{"formula": "NaHgI3", "sg": "No. 15", "xc": "r2SCAN+rVV10", "elongation of the equilibrium shape": 1.158, "flatness of the equilibrium shape": 1, "share of the equilibrium shape on its main form of face [%]": 17, "mean surface energy of the equilibrium shape [J/m²]": 0.18, "formation energy of a 5 nm particle [eV per atom]": -0.700, "sphericity of the equilibrium shape": 0.96}
{"formula": "NpNbO4", "sg": "C2/c", "xc": "r2SCAN", "elongation of the equilibrium shape": 1.07, "flatness of the equilibrium shape": 1.27, "share of the equilibrium shape on its main form of face [%]": 25, "mean surface energy of the equilibrium shape [J/m²]": 0.966, "formation energy of a 5 nm particle [eV per atom]": -3.171, "sphericity of the equilibrium shape": 0.93}
{"formula": "Sc2Ru3Si4", "sg": "No. 15", "xc": "r2SCAN", "elongation of the equilibrium shape": 1.03, "flatness of the equilibrium shape": 1.06, "share of the equilibrium shape on its main form of face [%]": 12.5, "mean surface energy of the equilibrium shape [J/m²]": 2.03, "formation energy of a 5 nm particle [eV per atom]": -0.700, "sphericity of the equilibrium shape": 0.97}
{"formula": "MnFeSn4", "sg": "No. 97", "xc": "r2SCAN", "elongation of the equilibrium shape": 1, "flatness of the equilibrium shape": 1.091, "share of the equilibrium shape on its main form of face [%]": 42, "mean surface energy of the equilibrium shape [J/m²]": 0.73, "formation energy of a 5 nm particle [eV per atom]": 0.189, "sphericity of the equilibrium shape": 0.93}